When Rb2SnCd2Te4 [C2/m] is calculated with r2SCAN meta-GGA, the theoretical E_g^dir is 1.420 eV.
We ran PBEsol0 on MgCdTe2 [P-4m2] (+1.5% biaxial strain in the (001) plane) and found that its theoretical E_g^dir is 2.728 eV.